DFT results

At the DFT-r2SCAN level, substitutional W on the Ti site (WTi) in B2 TiRu in Pm-3m, no. 221 (W doping level: 25%) shows an a-axis length of 3.077 Å, a mean distance between the dopant and its 8 nearest neighbours of 2.665 Å and a lattice volume change on a per-atom basis of 0.737 %. According to DFT-r2SCAN, monoclinic V2W2MoC3N2 in Cm, no. 8 has an a-axis length of 12.12 Å, a lattice parameter b of 2.857 Å, a unit cell dimension c of 5.634 Å and a β angle of the conventional unit cell of 95.22 degrees.